Simulation summary

reaction Rh(Me-amd)(CO)2* → Rh(Me-amd)(CO)* + CO* on Rh(111) precovered with 23.5 B per nm², 1.57 nm² cell, Me-amd: N,N'-dimethylacetamidinate
functional: r²SCAN+rVV10//rev-vdW-DF2
remark: the same calculation in rev-vdW-DF2 missed its lab check on clean surfaces' barriers; the surface itself rearranges; an adsorbed state may be short-lived; the layer has a lower arrangement that the search missed; the search may have missed a lower arrangement of the layer; the slab's lower magnetic state isn't used
activation barrier from the adsorbed reactant: 1.33 eV